crystal  system  functional  minimum Au–I Wiberg bond order  Au–I Wiberg bond index (highest value)
[AuI3]²⁻ anion in water  trigonal planar, singlet  ωB97M-V/SMD//B3LYP-D4 with no outer waters  0.20  0.35